crystal & symmetry & functional & remark & result \\
\hline
tetragonal ordered KMg0.5Cd0.5As & P-4m2 & DFT-PBEsol & doubtful & hole mass (harmonic mean over directions) 0.497 m_e \\
Rb2Li2ThO4 & C2/m & DFT-PBEsol & doubtful & hole mass (harmonic mean over directions) 3.022 m_e \\
K2SF4Cl2 & I4/m & DFT-r2SCAN & - & hole mass (harmonic mean over directions) 1.340 m_e \\
monoclinic RbFeTe2 & C2/c & GAM & - & hole mass (harmonic mean over directions) 0.843 m_e; largest spin moment on one atom 3.264 μB \\
orthorhombic Ga2AlB2N5 & Imm2 & r2SCAN+rVV10 & doubtful & hole mass (harmonic mean over directions) 0.788 m_e \\
orthorhombic CdAlInO4 & Imma & DFT-PBEsol & doubtful & hole mass (harmonic mean over directions) 1.434 m_e \\
Na2HgCl2Br2 & C2 & DFT (LDA) & doubtful & hole mass (harmonic mean over directions) 1.012 m_e \\
trigonal BaCa2Bi2 & P-3m1 & GLLB-SC & - & hole mass (harmonic mean over directions) 0.393 m_e \\
rhombohedral Sr2AuP & R3m & WC & doubtful & hole mass (harmonic mean over directions) 1.520 m_e \\
triclinic ordered ZrTa1.5Nb1.5O6 & P1 & DFT-PBEsol & - & hole mass (harmonic mean over directions) 2.372 m_e; shear modulus (Hill average) 63.76 GPa; Young's modulus (Hill average) 166.8 GPa; highest zone-centre vibration of the computed cell 763.9 cm⁻¹; energy of mixing from ZrNb3O6 and ZrTa3O6 in the R-3 structure -3.424 meV/atom; Poisson's ratio (Hill average) 0.308 \\
orthorhombic ScSn2TaO6 & Amm2 & DFT (LDA) & - & hole mass (harmonic mean over directions) 0.532 m_e \\
rhombohedral CsInO2 & R-3m & PBEsol+D3 & - & hole mass (harmonic mean over directions) 0.880 m_e; shear modulus (Hill average) 47.06 GPa; Young's modulus (Hill average) 120.8 GPa; elastic constant C11 177.9 GPa; elastic constant C12 67.39 GPa \\
rhombohedral LiYSSe & R3m & DFT-PBEsol & - & hole mass (harmonic mean over directions) 0.759 m_e \\
orthorhombic Zr3Pt3GeSi2 & Imm2 & optB88-vdW & - & hole mass (harmonic mean over directions) 0.475 m_e \\
CaMgRb2I6 & Pm & DFT (LDA) & doubtful & hole mass (harmonic mean over directions) 1.198 m_e \\
orthorhombic ordered CsNa0.5Li0.5Te0.5Se0.5 & I2_12_12_1 & DFT-PBEsol & - & hole mass (harmonic mean over directions) 0.891 m_e; shear modulus (Hill average) 8.79 GPa; Young's modulus (Hill average) 22.65 GPa; highest zone-centre vibration of the computed cell 271.0 cm⁻¹; energy of mixing from Cs2NaLiTe2 and Cs2NaLiSe2 in the P-4m2 structure 10.55 meV/atom; Poisson's ratio (Hill average) 0.288 \\